DFT results

r2SCAN+rVV10 predicts that an F atom (bonded to Zn of the surface) of reacted ClF3 (split into ClF2 (on O and Zn) and F (on Zn)) on fluorinated wurtzite ZnO(10-10) with 11.9 F per nm² (adsorption density 0.75 nm⁻²) (remark: the surface is metastable, as it has a lower form; other products may be lower) has a F–Zn bond length to the surface of 1.84 Å and a Δz above the uppermost heavy atom of the adsorbate-free surface of 0.9 Å.